Calculations on the Ag_Zn-Na_Zn associate in ZnO (charge 0, spin 1, about Cs symmetry, nucleus: Zn with 4 O at 1.95 to 2.01 Å, 3.25 Å from the atom with the most spin, mean of 2 alike) with r2SCAN on HSE06 geometries (remark: the isotropic part lacks core polarization) yield an isotropic hyperfine coupling constant of ⁶⁷Zn of -5.82 MHz and a ⁶⁷Zn anisotropic hyperfine constant b (A∥ = a + 2b) of -0.82 MHz.
Calculations on the Zn_Ga-Va_O associate in monoclinic InGaZnO4 (P2/m) (Ga and Zn ordered in rows, charge 0, spin 1/2, on the O site with 2 Ga and 2 Zn at a mean 1.99 Å, about Cs symmetry, nucleus: Zn with 4 O at 1.97 to 2.21 Å, with the most spin, mean of 2 alike) with DD-PBE0 on HSE06 geometries (remark: this charge is never the stable one; the isotropic part lacks core polarization) yield an isotropic hyperfine coupling constant of ⁶⁷Zn of 178 MHz and a ⁶⁷Zn anisotropic hyperfine constant b (A∥ = a + 2b) of 6.64 MHz.